| Compound | Symmetry | Functional | Remark | Alloy formation enthalpy from the I4/mcm parent compounds BaPbO$_{3}$ and SrPbO$_{3}$ [meV/atom] |
|---|---|---|---|---|
| BaSrPb$_{2}$O$_{6}$ | I$\bar{4}$2m | r²SCAN | doubtful: the cell and its end members may not have kept one structure | 2.174 |